Within r2SCAN+rVV10, Ca2ThTe4 [Cmmm] is found to have a ρ of 5.37 g/cm3 and a cohesive energy of 4.64 eV atom⁻¹.
Within r²SCAN, TmFePd6 [P4/mmm] is found to have a ρ of 11.54 g/cm3, an energy relative to competing phases of 26 meV atom⁻¹ and an electronic DOS g(E_F) of 0.55 per eV per atom.
Within r²SCAN, Sc3MgSi [P4/nmm] is found to have a ρ of 2.90 g/cm3, an energy relative to competing phases of 69 meV atom⁻¹, a cohesive energy of 4.07 eV atom⁻¹ and an electronic DOS g(E_F) of 0.71 per eV per atom.
Within HSE, Pr2MgCrO6 [P-1] is found to have a ρ of 6.54 g/cm3 and an energy relative to competing phases of 3 meV atom⁻¹.
KNi2O4 [P21/m] was studied in r2SCAN+U, where its ρ equals 4.19 g/cm3.
Within r2SCAN+rVV10, Pb2TiO5 [Pc] is found to have a ρ of 8.58 g/cm3, an energy relative to competing phases of 34 meV atom⁻¹, a cohesive energy of 5.15 eV atom⁻¹ and an electronic DOS g(E_F) of 0.05 per eV per atom.
LaCuZrN2 [Pm] was studied in r²SCAN, where its ρ equals 7.56 g/cm3, its energy relative to competing phases equals 59 meV atom⁻¹, its cohesive energy equals 5.97 eV atom⁻¹ and its electronic DOS g(E_F) equals 0.28 per eV per atom.
Ag2Cd2Te3 [R-3m] was studied in r²SCAN, where its ρ equals 6.28 g/cm3, its energy relative to competing phases equals 113 meV atom⁻¹, its cohesive energy equals 2.35 eV atom⁻¹ and its electronic DOS g(E_F) equals 0.09 per eV per atom.
Within optB86b-vdW, As2TeS2 [Cc] is found to have a ρ of 4.12 g/cm3 and an energy relative to competing phases of 69 meV atom⁻¹.
TaWMn3Si [P6_3mc] was studied in r²SCAN, where its ρ equals 11.80 g/cm3, its energy relative to competing phases equals 44 meV atom⁻¹, its cohesive energy equals 5.29 eV atom⁻¹ and its electronic DOS g(E_F) equals 0.67 per eV per atom.
Within r²SCAN, Cs2CuNbS4 [Imm2] is found to have a ρ of 3.68 g/cm3, an energy relative to competing phases of -20 meV atom⁻¹ and a cohesive energy of 4.24 eV atom⁻¹.
Ta2NbO8 [C2] was studied in r²SCAN, where its ρ equals 6.61 g/cm3, its energy relative to competing phases equals 47 meV atom⁻¹ and its cohesive energy equals 6.94 eV atom⁻¹.